Computed values

crystal, system, method, remark, result
Ti(OiPr)4 adsorbed on bare Ru(0001), "coverage 0.63 per nm², intact", r2SCAN+rVV10, -, "min. d(O–Ru), adsorbate O to surface Ru 2.14 Å; min. d(H–Ru), adsorbate H to surface Ru 2.05 Å; largest change in titanium-oxygen bond length on adsorption 0.087 Å; largest change in carbon-hydrogen bond length on adsorption 0.025 Å; largest change in carbon-oxygen bond length on adsorption 0.024 Å"
a-SiO2 (4.1 OH/nm²), "MoOCl4 adsorbed on a full inhibitor layer of trimethoxy(propyl)silane (bound by Si(nPr)(OMe)3 + H* → SiC5H13O2* + CH4O; 2.8 per nm²), less one molecule per cell,, 1.45 nm² cell", rev-vdW-DF2//r2SCAN+rVV10, not checked against measurements; one patch of a glass that a learned potential made; the slab has a lower form, E_ads of the molecule (negative = bound) -0.87 eV